Simulation summary

| Compound | Space group | Method | B0 [GPa] |
|---|---|---|---|
| Al3GaAs2Sb2 | C2 | GGA-PBEsol | 62 |
| Sr2Rh | Fm-3m | GGA-PBEsol | 35 |
| YScRuAg | P4mm | PET-MAD-S 1.6 (machine-learned potential) | 84 |
| Al3Co2 | P-3m1 | AM05 | 148 |
| Mg2Cu6B | Fm-3m | GGA-PBEsol | 123 |
| TiFeNiSi2 | I-4m2 | MACE-MPA-0 (machine-learned potential) | 180 |
| loellingite FeAs2 | - | PET-OMAD-S (machine-learned potential) | 142 |
| Y3LuGa3B | Cm | GGA-PBEsol | 79 |
| MoPd3 | P63/mmc | SOGGA11 | 197 |
| CuSiSO2 | Pmc21 | rVV10 | 33 |
| YCo4Ga | F-43m | SevenNet-0 (machine-learned potential) | 140 |
| W2TiS5Te | Cm | GFN1-xTB (tight binding) | 71 |
| AgCd2InS4 | I-42m | SevenNet-l3i5+D3(BJ) (machine-learned potential) | 60 |
| Na2ZnSnCl6 | R3 | PET-MAD-S 1.6 (machine-learned potential) | 28 |
| BeZnSi2P4 | I-4 | PET-OMat-S (machine-learned potential) | 87 |
| SnSi3 | Fmm2 | r²SCAN | 72 |
| Na2MgCdAs2 | P-4m2 | PET-OMAD-S (machine-learned potential) | 35 |
| MoZn2Al | P4/mmm | GGA-PBEsol | 152 |
| SrCaAg4S4 | C2/m | PET-OMAD-S+D3(BJ) (machine-learned potential) | 74 |
| Mg3ZnY2Si4 | Fmmm | HSE12 | 79 |
| W3MoC2Si2 | P3m1 | PET-OMat-S (machine-learned potential) | 233 |
| CdTiSeO6 | P312 | PET-OMAD-S+D3(BJ) (machine-learned potential) | 134 |
| LuScAl4S8 | C2/m | r²SCAN | 82 |
| CaSc2Ru | P4/mmm | GGA-PBEsol | 58 |
| GaAl2B2As5 | R3m | GGA-PBEsol | 86 |
| Ba4N2FCl | R-3m | HSE | 46 |
| SrAl2Te4 | Cccm | GGA-PBEsol | 27 |
| Mn2CoSn3 | Cmmm | SevenNet-0 (machine-learned potential) | 89 |
| Hf2NbV5S12 | P1 | MACE-MPA-0 (machine-learned potential) | 49 |
| Ba5S4Se | C2/m | GGA-PBEsol | 45 |
| KScTeSe | P1 | GGA-PBEsol | 37 |
| Hf2ZrVN4 | P3m1 | MACE-MPA-0 (machine-learned potential) | 242 |